Computed values

[GGA-PBEsol] WNb₃C₄ in Pm3̄m (remark: doubtful): density of states within about 0.2 eV of the Fermi level = 0.383 states/eV per atom
[vdW-DF-cx] AgPdRb₂F₆ in Fm3̄m, at the lattice parameters of K₂PdAgF₆: density of states within about 0.2 eV of the Fermi level = 0.377 states/eV per atom
[GGA-PBEsol] Mo₆TaTi in P4/mmm: density of states within about 0.2 eV of the Fermi level = 0.580 states/eV per atom
[GGA-PBE] ReWNb₂Zr₂ in C2/m: density of states within about 0.2 eV of the Fermi level = 0.642 states/eV per atom
[LDA] RuO2 in P42/mnm, at 3 GPa: density of states within about 0.2 eV of the Fermi level = 0.536 states/eV per atom
[GGA-PBE] Ta2GaAl in Pmmm, -2.25% biaxial strain in the (001) plane: density of states within about 0.2 eV of the Fermi level = 0.400 states/eV per atom, mean Fermi velocity = 5.772 10⁵ m/s
[r²SCAN] Ru₅Nb₃TaTi in Pm: density of states within about 0.2 eV of the Fermi level = 0.360 states/eV per atom
[r²SCAN] C54 TiSi2 in Fddd, +3% biaxial strain in the (001) plane: density of states within about 0.2 eV of the Fermi level = 0.342 states/eV per atom, energy relative to the unstrained cell = 22.30 meV/atom, mean in-plane stress, positive in tension = 8.299 GPa